Calculated properties

| compound | symmetry | case | functional | thermoelectric power at 600 K and a carrier density of 1e+18 cm⁻³ [μV/K] | thermoelectric power at 600 K and a carrier density of 1e+19 cm⁻³ [μV/K] | thermoelectric power at 600 K and a carrier density of 1e+20 cm⁻³ [μV/K] | thermoelectric power at 600 K and a carrier density of 1e+21 cm⁻³ [μV/K] |
|---|---|---|---|---|---|---|---|
| AgPdRhO4 | Imma | holes | HSE06 with spin–orbit coupling | 778 | 580 | 382 | 193 |
| Ag2O3 | Fdd2 | holes | HSE06 with spin–orbit coupling | 761 | 562 | 368 | 193 |